DFT results

a-InGaZnO4 cooled at a rate of 270 × 10¹² K/s, In atom (with a share of the trapped electrons; neighbours O at 2.11, 2.19, 2.23 and 2.33 Å; nearest metal Ga at 2.85 Å; 2.25 Å from the defect) at an O vacancy (charge 0; the missing O was bonded to 2 In, 1 Ga and 1 Zn; nearest metals Ga at 1.5 Å, Zn at 2.2 Å, In at 2.3 Å, In at 2.8 Å and Ga at 3.3 Å) by r2SCAN (remark: not checked against measurements; a learned potential made the glass; with the core hole its sign may differ) → In 1s binding energy shift in the initial-state approximation, relative to the In mean in the pristine film 0.35 eV, defect-induced initial-state shift in the In 1s binding energy of the same atom 0.07 eV